Formula, Space group, System, experiment, Method, Result
tetragonal La3N6W2, I4/mmm, -, -, DFT-r2SCAN, D_calc 8.99 g/cm3; E_hull (compound itself excluded from the hull) 40 meV/atom; E_coh per atom 6.44 eV/atom; DOS(E_F) 0.36 per eV per atom
trigonal As2Cu2Zr, P-3m1, -, -, DFT-r2SCAN, D_calc 7.14 g/cm3; E_hull (compound itself excluded from the hull) -2 meV/atom; E_coh per atom 4.42 eV/atom; DOS(E_F) 0.12 per eV per atom
tetragonal B4MgMo4, P-4m2, -, -, r2SCAN+rVV10, D_calc 7.39 g/cm3; E_hull (compound itself excluded from the hull) 25 meV/atom; E_coh per atom 6.12 eV/atom; DOS(E_F) 0.30 per eV per atom
monoclinic AgCdCr2O8, C2/m, -, -, r2SCAN+U, D_calc 4.40 g/cm3; E_hull (compound itself excluded from the hull) 21 meV/atom
monoclinic Cu9Rb2S6, Pm, spin polarization neglected, -, DFT-r2SCAN, D_calc 4.89 g/cm3; E_coh per atom 3.68 eV/atom; DOS(E_F) 0.199 per eV per atom
antiperovskite La3InN, Pm-3m, -, "density 6.821 g/cm³ (cubic, calculated from X-ray lattice parameter)", r2SCAN+rVV10, D_calc 6.76 g/cm3; E_hull (compound itself excluded from the hull) -75 meV/atom; E_coh per atom 5.09 eV/atom; DOS(E_F) 0.44 per eV per atom
rhombohedral LuNbO6Pb2, R3, -, -, DFT-r2SCAN, D_calc 8.97 g/cm3; E_hull (compound itself excluded from the hull) 35 meV/atom; E_coh per atom 5.83 eV/atom
tetragonal Au2BaI4, I4_1/a, -, -, r2SCAN+rVV10, D_calc 6.54 g/cm3; E_hull (compound itself excluded from the hull) 66 meV/atom; E_coh per atom 3.09 eV/atom
1T-GeTe2, P-3m1, -, -, r2SCAN+rVV10, D_calc 6.40 g/cm3; E_hull (compound itself excluded from the hull) 128 meV/atom; E_coh per atom 2.94 eV/atom; DOS(E_F) 0.61 per eV per atom
triclinic Cu6Ga4S9, P1, -, -, DFT-r2SCAN, D_calc 4.59 g/cm3; E_hull (compound itself excluded from the hull) 43 meV/atom; E_coh per atom 3.82 eV/atom
Na3InCl6, P-31c, -, -, r2SCAN+rVV10, D_calc 2.65 g/cm3; E_hull (compound itself excluded from the hull) -5 meV/atom; E_coh per atom 3.27 eV/atom
MgAlH5, C2/c, -, -, DFT-r2SCAN, D_calc 1.42 g/cm3; E_hull (compound itself excluded from the hull) 19 meV/atom; E_coh per atom 2.56 eV/atom
triclinic BNaO8Si3, P-1, -, "density 2.78 g/cm³ (reedmergnerite, measured specific gravity)", DFT-PBEsol, D_calc 2.74 g/cm3
CuGa5Se8, P-42m, -, -, r2SCAN+rVV10, D_calc 5.29 g/cm3; E_hull (compound itself excluded from the hull) 0 meV/atom; E_coh per atom 3.58 eV/atom
tetragonal Cu2LiP2, I4/mmm, -, -, r2SCAN+rVV10, D_calc 4.65 g/cm3; E_hull (compound itself excluded from the hull) -25 meV/atom; E_coh per atom 3.77 eV/atom; DOS(E_F) 0.18 per eV per atom
cubic Mg3Sc, I-43m, -, -, DFT-PBE, D_calc 2.09 g/cm3; E_hull (compound itself excluded from the hull) 37 meV/atom; E_coh per atom 2.15 eV/atom; DOS(E_F) 0.77 per eV per atom
tetragonal Al2TcTi, P4/mmm, -, -, DFT-PBEsol, D_calc 5.65 g/cm3; DOS(E_F) 0.68 per eV per atom
monoclinic As2F7Na, C2, -, -, DFT-r2SCAN, D_calc 3.27 g/cm3; E_hull (compound itself excluded from the hull) 9 meV/atom; E_coh per atom 3.71 eV/atom
orthorhombic LaN5Ni2Th2, Immm, -, -, DFT-PBEsol, D_calc 9.76 g/cm3; DOS(E_F) 0.36 per eV per atom
rock-salt AgO, -, -, AgO (P21/c): density 7.483 g/cm³ (298 K), DFT-r2SCAN, D_calc 8.38 g/cm3; E_hull (compound itself excluded from the hull) 113 meV/atom; E_coh per atom 2.90 eV/atom; DOS(E_F) 0.66 per eV per atom
trigonal CuKNb2S4, P3m1, -, -, DFT-r2SCAN, D_calc 4.75 g/cm3; E_hull (compound itself excluded from the hull) 95 meV/atom; E_coh per atom 4.86 eV/atom
Ce2CoGe, Pmmn, -, -, DFT-r2SCAN, D_calc 7.59 g/cm3; E_hull (compound itself excluded from the hull) -13 meV/atom; E_coh per atom 4.73 eV/atom; DOS(E_F) 0.75 per eV per atom
orthorhombic CaLaSi2, Pmmn, -, -, DFT-r2SCAN, D_calc 3.93 g/cm3; E_hull (compound itself excluded from the hull) 16 meV/atom; E_coh per atom 4.55 eV/atom; DOS(E_F) 0.50 per eV per atom
LiBiO3, C2/m, -, -, r2SCAN+rVV10, D_calc 6.96 g/cm3; E_coh per atom 3.91 eV/atom